First-principles data

The etch step (*O)3GeF + HF(g) → (*O)2GeF2 + *OH (HF breaking the Ge-O back bond; Ge in place of the reacting Si atom) on α-cristobalite SiO$_2$(101) slab terminated by 4.9 single Si–OH groups per nm² of surface (simulation cell of 1.63 nm²) was studied in HSE06-D3(BJ)//r2SCAN+rVV10 (remark: r2SCAN+rVV10 missed its lab check on barriers; a lower path may exist), where its E(TS) − E(adsorbed reactants) equals 1.46 eV, its transition-state energy relative to the separated reactants equals 0.84 eV and its reverse activation energy equals 0.96 eV. Within HSE06-D3(BJ)//r2SCAN+rVV10, the reaction H* + H* → H2(g) (recombinative desorption) at facing atoms of two dimer rows (Si-H and Si-H) on H-covered Si(001)-2×1 (2.36 nm² cell) (remark: r2SCAN+rVV10 missed its lab check on barriers) is found to have a forward activation energy of 2.63 eV and an activation energy of the reverse reaction starting from the adsorbed products of 0.34 eV.